{"compound": "am-InGaZnO4", "system": "O atom (neighbours Ga at 1.86 Å (which has 4 O), In at 2.06 Å (5 O), In at 2.21 Å (6 O)), quench 8, defect-free, rearranged to lower energy, 1 eV broadening, energies calibrated to expt. ZnO peak", "method": "LAK with a full core hole on r²SCAN geometries", "remark": "such values missed their lab check; a learned potential made the glass", "rising-edge energy at 0.25 Mb in the O K-edge absorption spectrum [eV]": 531.32, "centre of gravity of the oxygen K-edge X-ray absorption spectrum over 528–548 eV [eV]": 538.62, "X-ray absorption peak energy Ep (O K edge, 1st of 3 peaks) [eV]": 532.9, "O K-edge photoabsorption peak location (no. 2 of 3) [eV]": 537.9, "photon energy at the 3rd of 3 O K-edge absorption maxima [eV]": 545.5}
{"compound": "amorphous ternary oxide containing gallium and zinc in a mole ratio of 2 to 1", "system": "O atom (neighbours Ga at 1.91 Å (which has 3 O), Zn at 1.94 Å (4 O), Zn at 2.11 Å (4 O), Zn at 2.13 Å (4 O); 2.37 Å from the defect) at an O vacancy (charge 0; the missing O was bonded to 2 Ga and 1 Zn; nearest metals Ga at 1.4 Å, Ga at 1.5 Å, Zn at 2.1 Å, Zn at 3.1 Å and Ga at 3.1 Å), 1 eV smearing, energy calibration from the experimental ZnO peak position", "method": "LAK with a full core hole on r²SCAN geometries", "remark": "such values missed their lab check; a learned potential made the glass", "rising-edge energy at 0.25 Mb in the O K-edge absorption spectrum [eV]": 531.91, "centre of gravity of the oxygen K-edge X-ray absorption spectrum over 528–548 eV [eV]": 538.62, "X-ray absorption peak energy Ep (O K edge, 1st of 2 peaks) [eV]": 535.6, "O K-edge photoabsorption peak location (no. 2 of 2) [eV]": 545.7}